Calculated properties

| crystal | symmetry | method | energy of formation [eV/atom] |
|---|---|---|---|
| Ni2MgSi2 | I4/mmm | r2SCAN | -0.4 |